InSbTe3 (space group R3m) (+1.5% shear strain between [1-100] and [0001]) was studied in rVV10, where its lowest optical phonon at the zone centre (negative if imaginary) equals 37.01 cm⁻¹.
ScPt2Si2 (space group I4/mmm) was studied in DFT-PBEsol, where its lowest optical phonon at the zone centre (negative if imaginary) equals 30.93 cm⁻¹.
Within DFT-HSE06, NiAuPb2 (space group P-3m1) (-3.6% biaxial strain in the (10-10) plane, other dimensions held) is found to have a lowest optical phonon at the zone centre (negative if imaginary) of 89.05 cm⁻¹.
RbGeSbBr6 (space group No. 149) (+2% uniaxial strain along [0001], other dimensions held) was studied in DFT-r2SCAN, where its lowest optical phonon at the zone centre (negative if imaginary) equals -64.57 cm⁻¹, its mean electronic relative permittivity equals 3.734 and its long-wavelength refractive index (mean over directions) equals 1.932.
Sn3Ge8Pb (space group No. 156) (-2.25% biaxial strain in the (11-20) plane, other dimensions held) was studied in MACE-MPA-0 (machine-learned potential), where its lowest optical phonon at the zone centre (negative if imaginary) equals 27.99 cm⁻¹.
titanium monoselenide (space group No. 187) (on the lattice of TiS) was studied in DFT-HSE06, where its lowest optical phonon at the zone centre (negative if imaginary) equals 365.9 cm⁻¹.
AlZnTi2 (space group No. 139) was studied in MACE-MPA-0 (machine-learned potential), where its lowest optical phonon at the zone centre (negative if imaginary) equals 163.1 cm⁻¹.
Within PET-MAD-S 1.6 (machine-learned potential), RuWV4 (space group No. 65) (-3% biaxial strain in the (001) plane) is found to have a lowest optical phonon at the zone centre (negative if imaginary) of 162.5 cm⁻¹.
Within DFT-PBEsol, GaAl3Au4Mg4 (space group No. 215) is found to have a lowest optical phonon at the zone centre (negative if imaginary) of 71.18 cm⁻¹.
Sc2CuLiTe4 (space group No. 121) was studied in DFT-r2SCAN, where its lowest optical phonon at the zone centre (negative if imaginary) equals 45.03 cm⁻¹.
Within DFT-HSE06, SnTi3C (space group No. 221) is found to have a lowest optical phonon at the zone centre (negative if imaginary) of 170.5 cm⁻¹.
Within DFT-PBEsol, Sc4InAl (space group P-6m2) (+4.5% shear strain between [0001] and [1-100]) is found to have a lowest optical phonon at the zone centre (negative if imaginary) of 76.67 cm⁻¹.
Within DFT-PBEsol, MgCd6S7 (space group No. 160) is found to have a lowest optical phonon at the zone centre (negative if imaginary) of 22.84 cm⁻¹.
Al3Co4Ti (space group No. 139) was studied in EAM (force field), where its lowest optical phonon at the zone centre (negative if imaginary) equals 97.30 cm⁻¹.
Within DFT-r2SCAN, TaW2 (space group No. 63) (on the lattice of W2Mo) is found to have a lowest optical phonon at the zone centre (negative if imaginary) of 130.4 cm⁻¹.
BaAuCuGe2 (space group I-4m2) was studied in PET-OMat-S (machine-learned potential), where its lowest optical phonon at the zone centre (negative if imaginary) equals 18.40 cm⁻¹.